Crystal; Space group; Theory; Remark; K/G; Longitudinal elastic wave velocity (vl) [km s⁻¹]; Transverse speed of sound [km s⁻¹]; Average acoustic velocity [km s⁻¹]; Debye temperature (ΘD) [K]; Minimum lattice thermal conductivity κ_min [W/(m K)]
Cr3Pt12Al; P4/mmm; r2SCAN meta-GGA; metallic, and in good metals electrons carry most of the heat; 2.71; 4.50; 2.24; 2.51; 304; 0.83
Y6Mg23Rh; Fm-3m; r2SCAN meta-GGA; metallic, and in good metals electrons carry most of the heat; 2.13; 5.09; 2.74; 3.05; 314; 0.70